We ran HSEsol on As1 Sc4 Te4 [C2/m, no. 12] and found that its calculated bandgap is 0.00 eV.
When Fe5 Mn2 Ni3 [P2/m, no. 10] is calculated with MACE-MPA-0 (machine-learned potential), the heat of formation is 0.01 eV/atom.